HSE06 gives ordered Nb2MoSi1.5Ge0.5 in No. 8 a density of states within about 0.4 eV of the Fermi level of 0.477 states/eV per atom.
WC predicts that TaPd7 in No. 12 (remark: doubtful: it includes the strain energy of another functional's geometry) has a formation energy of -0.3 eV/atom.